Computed values

crystal	space group	functional	result
monoclinic Ga₂Sr₃Zn₄	C2/m	DFT (r2SCAN)	Zn 3d orbital occupancy per atom 10; DOS-weighted average of E − EF over occupied Zn 3d states -7.54 eV; Ga 4s orbital occupancy per atom 1.6; DOS-weighted average of E − EF over occupied Ga 4s states -6.34 eV; Ga 4p orbital occupancy per atom 3.6; DOS-weighted average of E − EF over occupied Ga 4p states -2.28 eV
Cs3Sc2NpSe6	C2/m	r2SCAN+rVV10	Se 4p orbital occupancy per atom 4.9; DOS-weighted average of E − E_VBM over occupied Se 4p states -2.67 eV
orthorhombic CdMgO₄Sn	Imma	DFT (r2SCAN)	Cd 4d orbital occupancy per atom 9.9; DOS-weighted average of E − E_VBM over occupied Cd 4d states -5.98 eV; Sn 5s orbital occupancy per atom 0.7; DOS-weighted average of E − E_VBM over occupied Sn 5s states -5.92 eV; Sn 5p orbital occupancy per atom 0.9; DOS-weighted average of E − E_VBM over occupied Sn 5p states -3.33 eV
tetragonal CoFePtRh	I4̄m2	DFT (r2SCAN)	Fe 3d orbital occupancy per atom 6.5; DOS-weighted average of E − EF over occupied Fe 3d states -3.46 eV; Co 3d orbital occupancy per atom 7.6; DOS-weighted average of E − EF over occupied Co 3d states -2.95 eV; Rh 4d orbital occupancy per atom 8.4; DOS-weighted average of E − EF over occupied Rh 4d states -2.70 eV
TlAgInBr5	C2/c	r2SCAN+rVV10	Tl 6s orbital occupancy per atom 2.0; DOS-weighted average of E − E_VBM over occupied Tl 6s states -4.14 eV; Tl 6p orbital occupancy per atom 0.8; Ag 4d orbital occupancy per atom 9.9; DOS-weighted average of E − E_VBM over occupied Ag 4d states -2.29 eV; In 5s orbital occupancy per atom 0.9
orthorhombic BaRh₂Sn	Pmmn	DFT (r2SCAN)	Ba 5p orbital occupancy per atom 6.0; DOS-weighted average of E − EF over occupied Ba 5p states -13.28 eV; Rh 4d orbital occupancy per atom 8.6; DOS-weighted average of E − EF over occupied Rh 4d states -1.76 eV; Sn 5s orbital occupancy per atom 1.4; DOS-weighted average of E − EF over occupied Sn 5s states -7.80 eV
K2Cu2UTe4	C2/m	r2SCAN+rVV10	K 3p orbital occupancy per atom 6.0; DOS-weighted average of E − EF over occupied K 3p states -14.90 eV; Cu 3d orbital occupancy per atom 9.8; DOS-weighted average of E − EF over occupied Cu 3d states -2.57 eV; U 6d orbital occupancy per atom 2.5; U 5f orbital occupancy per atom 3.0
La2AgSb4	P-4m2	r2SCAN+rVV10	Sb 5s orbital occupancy per atom 1.6; DOS-weighted average of E − EF over occupied Sb 5s states -8.92 eV; Sb 5p orbital occupancy per atom 3.5; DOS-weighted average of E − EF over occupied Sb 5p states -2.13 eV
trigonal BaZnO₂ (barium zincate)	P3₁21	DFT (r2SCAN)	Ba 5p orbital occupancy per atom 5.9; DOS-weighted average of E − E_VBM over occupied Ba 5p states -10.97 eV; Zn 3d orbital occupancy per atom 9.9; DOS-weighted average of E − E_VBM over occupied Zn 3d states -4.74 eV; O 2p orbital occupancy per atom 5.4; DOS-weighted average of E − E_VBM over occupied O 2p states -1.74 eV
C8H10KNO6S	P-1	r2SCAN+rVV10	K 3p orbital occupancy per atom 6.0; DOS-weighted average of E − E_VBM over occupied K 3p states -11.72 eV; C 2p orbital occupancy per atom 2.7; DOS-weighted average of E − E_VBM over occupied C 2p states -4.90 eV; O 2p orbital occupancy per atom 4.8; DOS-weighted average of E − E_VBM over occupied O 2p states -3.86 eV
monoclinic Ag₃Mg₆Zn	P2₁/m	DFT (r2SCAN)	Ag 4d orbital occupancy per atom 9.9; DOS-weighted average of E − EF over occupied Ag 4d states -5.47 eV; Zn 3d orbital occupancy per atom 10; DOS-weighted average of E − EF over occupied Zn 3d states -7.60 eV
tetragonal IrLa₂PdZn	P4/nmm	DFT (r2SCAN)	La 5d orbital occupancy per atom 2.1; DOS-weighted average of E − EF over occupied La 5d states -2.36 eV; La 4f orbital occupancy per atom 0.2; DOS-weighted average of E − EF over occupied La 4f states -2.01 eV; Ir 5d orbital occupancy per atom 8.1; DOS-weighted average of E − EF over occupied Ir 5d states -2.33 eV
cubic CuInRh₂	Fm3̄m	DFT (r2SCAN)	In 5p orbital occupancy per atom 2.1; DOS-weighted average of E − EF over occupied In 5p states -3.40 eV
Mg3AgZn	Cmcm	DFT (r2SCAN)	Ag 4d orbital occupancy per atom 9.9; DOS-weighted average of E − EF over occupied Ag 4d states -5.56 eV; Zn 3d orbital occupancy per atom 10; DOS-weighted average of E − EF over occupied Zn 3d states -7.70 eV
monoclinic Ga₄Mn₃	C2/m	DFT (r2SCAN)	Mn 3d orbital occupancy per atom 5.7; DOS-weighted average of E − EF over occupied Mn 3d states -2.54 eV; Ga 4s orbital occupancy per atom 1.2; DOS-weighted average of E − EF over occupied Ga 4s states -6.47 eV; Ga 4p orbital occupancy per atom 2.3; DOS-weighted average of E − EF over occupied Ga 4p states -3.63 eV
V12GaSn3	Pmmm	DFT (r2SCAN)	Sn 5s orbital occupancy per atom 1.3; DOS-weighted average of E − EF over occupied Sn 5s states -8.61 eV; Sn 5p orbital occupancy per atom 3.3; DOS-weighted average of E − EF over occupied Sn 5p states -3.43 eV
triclinic CaFe₂Ge₄La	P1	DFT (r2SCAN)	La 5d orbital occupancy per atom 2.3; DOS-weighted average of E − EF over occupied La 5d states -2.64 eV; La 4f orbital occupancy per atom 0.2; DOS-weighted average of E − EF over occupied La 4f states -1.65 eV; Fe 3d orbital occupancy per atom 6.8; DOS-weighted average of E − EF over occupied Fe 3d states -2.53 eV
BaUP2S8	P42/mbc	r2SCAN+rVV10	S 3p orbital occupancy per atom 4.6; DOS-weighted average of E − E_VBM over occupied S 3p states -2.64 eV
orthorhombic GaLa₆Zn₅	Cmmm	DFT (r2SCAN)	Ga 4s orbital occupancy per atom 1.2; DOS-weighted average of E − EF over occupied Ga 4s states -5.89 eV; Ga 4p orbital occupancy per atom 2.1; DOS-weighted average of E − EF over occupied Ga 4p states -1.36 eV
orthorhombic BaGaIn₂	Amm2	DFT (r2SCAN)	Ga 4s orbital occupancy per atom 1.3; DOS-weighted average of E − EF over occupied Ga 4s states -5.91 eV; Ga 4p orbital occupancy per atom 2.2; DOS-weighted average of E − EF over occupied Ga 4p states -2.65 eV
orthorhombic CaNi₂O₄	Pnma	r2SCAN+U	Ni 3d orbital occupancy per atom 8.1; DOS-weighted average of E − EF over occupied Ni 3d states -3.62 eV; O 2p orbital occupancy per atom 5.1; DOS-weighted average of E − EF over occupied O 2p states -3.39 eV
rhombohedral MgSnTe₂	R3̄m	r2SCAN+rVV10	Sn 5s orbital occupancy per atom 1.9; DOS-weighted average of E − EF over occupied Sn 5s states -6.61 eV; Sn 5p orbital occupancy per atom 1.8; Te 5s orbital occupancy per atom 1.8; DOS-weighted average of E − EF over occupied Te 5s states -11.90 eV; Te 5p orbital occupancy per atom 4.8
LiNbO3-type O₃PbZn	-	DFT (r2SCAN)	Pb 6s orbital occupancy per atom 1.0; DOS-weighted average of E − E_VBM over occupied Pb 6s states -7.08 eV; Pb 6p orbital occupancy per atom 0.9; DOS-weighted average of E − E_VBM over occupied Pb 6p states -3.61 eV; Zn 3d orbital occupancy per atom 9.9; DOS-weighted average of E − E_VBM over occupied Zn 3d states -4.24 eV
cubic Br₆CrCs₂K	Fm3̄m	r2SCAN+U+rVV10	Cs 5p orbital occupancy per atom 6.0; DOS-weighted average of E − E_VBM over occupied Cs 5p states -6.70 eV; K 3p orbital occupancy per atom 6.0; DOS-weighted average of E − E_VBM over occupied K 3p states -12.05 eV; Cr 3d orbital occupancy per atom 4.5; DOS-weighted average of E − E_VBM over occupied Cr 3d states -2.08 eV